DFT results

* HfZrO₄ in Pc, No. 7, complex formed by Ga replacing Hf and Al replacing Hf, ordered alloy structure: PBE0 (remark: some electrons of Al_Hf–Ga_Hf(-4) may be the host's own; Al_Hf–Ga_Hf(-4) may not be converged) transition level above valence band (-2/-4) 5.63 eV
* Nd₂Co₃Al₉ in Cmcm, No. 63, neutral Co vacancy, in the cobalt-rich limit, 8e position at fractional coordinates 0.33, 0, 0: r²SCAN unrelaxed formation energy 2.42 eV, change of net moment without 4f moments 0.0 μB
* Zn0.75Ni0.25O in P63mc, random alloy: r²SCAN mixing energy 74.8 meV/atom, interaction parameter 0.798 eV per shared site, density 5.66 g/cm³, volume above Vegard's law 5.2 %
* zinc-blende SiGe in F-43m, B on Ge's site next to Sb on Si's site, an ordered alloy: HSE binding energy (positive if they attract) (B_Ge(-1) + Sb_Si(+1) → B_Ge–Sb_Si(0)) 0.47 eV
* Lu₂WO₆ in P2₁2₁2₁, No. 19, Mg replacing Lu, under growth conditions most conducive to the defect, on the 4a site at (0.01, 0.1, 0.47): r2SCAN with HSE06 band edges formation energy with Fermi level in mid gap 0.72 eV
* LaV0.625Sc0.375O3 in P21/c, random alloy: r2SCAN+U volume 13 Å³/atom
* Cu₂Zn₀.₅Fe₀.₅SiS₄ in Pmn2₁, No. 31, configurationally random alloy: r²SCAN formation energy -0.6 eV/atom
* Zn2SeS in P-4m2, (112) surface, ending in Zn2SeS over Zn2SeS, from the bulk band edges: r²SCAN electron affinity 3.9 eV
* cuprite (Cu₂O), complex formed by a H interstitial defect and the O vacancy: HSE (remark: shallow levels aren't counted) lowest stable charge -1 e
* ZnSe in F-43m, Al migration by the interstitial mechanism, zinc-blende, charge +1: HSE migration barrier (in all three dimensions) 0.86 eV
* AgAlP₂S₆ in Fdd2, No. 43, N replacing S, Wyckoff site 16b, x = 0.02, y = 0.24, z = 0.5: DD-RSH-CAM transition level above valence band (+1/-1) 0.91 eV, transition level below conduction band (+1/-1) 2.99 eV
* D022 VNi₃, (101) slab, top layer a half-occupied layer of Ni, then Ni and V: r²SCAN tensile surface stress averaged over directions 2.6 N/m